Calculated properties

Crystal  Symmetry  System  Method  Remark  Result
aluminum nitride  -  As substitutional on N (As_{N}), charge state 0, defect concentration 1×10²⁰ cm⁻³, orientational average  r²SCAN + T-matrix and Boltzmann transport  this method missed its lab check  lattice thermal conductivity at 200 K 192 W/(m K); lattice thermal conductivity at 400 K 107 W/(m K); lattice thermal conductivity at 600 K 76.8 W/(m K)
wurtzite GaN  P63mc  B on Ga's site, charge 0, C3v symmetry, local vibrational mode: the highest of 4, 2-fold degenerate  PBEsol at r²SCAN's lattice  may lie within the host's longitudinal optical band  harmonic wavenumber 748 cm-1
B_Si in NiSi(111) (Ni/Si-terminated, site depth 4.9 Å)  -  shortest axis b, longest axis c  BEEF-vdW on rescaled rev-vdW-DF2 geometries  the same calculation in rev-vdW-DF2 missed its lab check on pure metals  substitution energy (B taken from gaseous BH3 minus 3/2 H2, Si returned to solid Si) 0.46 eV
a 4-atom Mn cluster on bare monoclinic HfO2(-111)  -  lowest form found, unreacted with the surface  rev-vdW-DF2  the same calculation in r2SCAN+rVV10 missed its lab check; rests on an intact structure that is metastable against reacting with the surface; its magnetic state differs between methods  binding energy per atom against isolated adatoms (positive if bound) 0.74 eV; energy to detach one atom as an isolated adatom 1.52 eV
H_i near the a-HfO2/a-InGa3Zn2O8 interface  -  1.1 Å from interface 1 in a-InGa3Zn2O8, bonded to 1 O for q = +1 and to 2 Zn for q = -1, EF at the VBM of a-InGa3Zn2O8, relative to H2 molecules  HISS  one site in one model; not checked against measurements  formation energy (charge +1) -4.25 eV; formation energy (charge -1) 4.81 eV
GaSb  F-43m  Lomer edge dislocation, Burgers vector 1/2⟨110⟩, line along ⟨110⟩, glide plane (001), core structure: 5/7 ring, dipole array with cores 22 Å apart  dielectric-dependent r²SCAN hybrid on r²SCAN geometries  the same calculation in HSE06 missed its lab check; the cell has little or no gap, so it may not be converged; an electronic state is unsure; the crystal between the cell's cores is strongly sheared  highest filled level above the bulk valence band (over both cores, with a bulk gap of 0.7 eV) 0.14 eV; lowest empty level above the bulk valence band (over both cores, with a bulk gap of 0.7 eV) 0.29 eV
α-cristobalite SiO2(101) with a single-silanol surface concentration of 4.9 × 10¹⁴ cm⁻²  -  reaction O-H* + AlHMe2 → O-AlMe2* + H2 (first ligand exchange), computational cell spanning 1.63 nm^2  transition-state theory on rev-vdW-DF2//r²SCAN+rVV10  r2SCAN+rVV10 missed its lab check on barriers  log10 of the rate of crossing the barrier in s⁻¹ (from the gas at 1 Torr, per free site, 400 °C) 4.2; log10 of the rate constant of crossing the barrier in s⁻¹ (from the adsorbed state, 100 °C) 5.9; log10 of the rate constant of crossing the barrier in s⁻¹ (from the adsorbed state, 200 °C) 7.3; log10 of the rate constant of crossing the barrier in s⁻¹ (from the adsorbed state, 300 °C) 8.3; log10 of the rate constant of crossing the barrier in s⁻¹ (from the adsorbed state, 400 °C) 9.0
amorphous mixed oxide of indium, gallium and zinc in the atomic proportions 5:1:6  -  In atom (bonded to 6 O at 2.12 to 2.29 Å), sample 4, generated by quenching, no defect introduced  r²SCAN with semicore states  such values missed their lab check, which had only other elements; a learned potential made the glass; the sign means little, as η is near 1  quadrupole coupling C_Q of ¹¹⁵In 107 MHz
exchange reaction IrF6(g) + Zn(C2H5)2(g) → Ir(C2H5)F5(g) + Zn(C2H5)F(g)  -  -  ωB97X-D3(BJ)  -  Ir-F distance (reacting bond in the first reactant) 1.83 Å; Ir-F Mayer bond order (reacting bond in the first reactant) 0.96; Hirshfeld charge on the Ir in the first reactant 0.87 e; Zn-C distance (reacting bond in the second reactant) 1.96 Å; Zn-C Mayer bond order (reacting bond in the second reactant) 0.97; Hirshfeld charge on the Zn in the second reactant 0.48 e
clean C54-TiSi2(001)  -  surface Ti atom (bonded to 10 Si, and to Ru of the adsorbate; 2.1 Å below the adsorbate-free surface's top heavy atom) beside reacted RuO4 (split into O3Ru (on Si and Ti) and O (on Si and Ti)), adsorption density 0.64 nm⁻²  r²SCAN+rVV10  the thin slab distorts; the surface is metastable, as it has a lower form; other products may be lower  shortest bond length Ti-Si 2.62 Å; longest bond length Ti-Si 3.06 Å; bond length Ti-Ru (to the adsorbate) 3.43 Å
F_O in amorphous In-Zn oxide (In:Zn = 5:1)  -  replacing O that was bonded to In at 2.08, 2.17, 2.28 and 2.29 Å, Fermi energy at the conduction band edge, with respect to ½F2 and ½O2  DFT-HSE06  a learned potential made the glass; not checked against measurements; one site in one model  formation energy (charge +1) -1.52 eV
clean Si(001)-2×1  -  reaction SiH3CH3(g) → SiH2CH3* + H* (dissociative adsorption; SiH2CH3 goes to the Ge atom and H to the Si atom) at the two atoms of one dimer (bare Si and bare Ge), 2.36 nm² cell  r²SCAN+rVV10  -  length of the new Si-Ge bond in the product 2.38 Å; length of the new H-Si bond in the product 1.49 Å
reaction in water of the OH⁻ anion with the silicon nitride model compound SiF3-NHSi(OH)3 to break the Si–N bond  -  3 extra explicit H2O, [etchant] = 1 M, associative pathway  r²SCAN-D4/SMD//B3LYP-D4  this method missed its lab check  Gibbs energy of the reactant complex relative to the separated reactants (25 °C) -28.2 kJ/mol; Gibbs energy of the first transition state relative to the separated reactants (Si-O forms and H transfer, 25 °C) -10.4 kJ/mol; Gibbs energy of the first intermediate relative to the separated reactants (adduct, 25 °C) -80.4 kJ/mol; Gibbs energy of the second transition state relative to the separated reactants (Si-O forms, 25 °C) -24.3 kJ/mol; Gibbs energy of the second intermediate relative to the separated reactants (adduct, 25 °C) -26.4 kJ/mol; Gibbs energy of the third transition state relative to the separated reactants (2 H transfers, 25 °C) -28.2 kJ/mol
gas-phase reaction AlH2(CF3) → AlH(CF3) + H  -  -  a collision-limit estimate on PBE0-D3(BJ)  not checked against measurements  log10 of an upper bound on the high-pressure rate constant in s⁻¹ (200 °C) -20.3; log10 of an upper bound on the high-pressure rate constant in s⁻¹ (300 °C) -13.8; log10 of an upper bound on the high-pressure rate constant in s⁻¹ (400 °C) -9.3
amorphous mixed oxide of indium, gallium and zinc in the atomic proportions 4:2:3  -  Ga atom (bonded to 4 O; 3.16 Å from the defect) at interstitial H (charge +1; as a hydroxyl; nearest metals In at 2.7 Å, Ga at 2.7 Å, In at 2.8 Å, In at 2.8 Å and Ga at 3.2 Å)  DFT-r2SCAN  such values missed their lab check; a learned potential made the glass  quadrupole coupling C_Q of ⁷¹Ga 15.5 MHz; field-gradient asymmetry η 0.67
perovskite-type SrTiO3 in which calcium replaces 4 of the strontium atoms in 8 formula units  -  one quasi-random cell, (001) film clamped to the lattice of SrMoO3, space group Pm, pseudocubic axes a ≤ b  DFT-PBEsol  the same calculation in PBEsol on the r2SCAN+rVV10 structure missed its lab check; for one orientation of the dopants  optical permittivity along a 5.28; optical permittivity along b 5.50; optical permittivity along c 5.83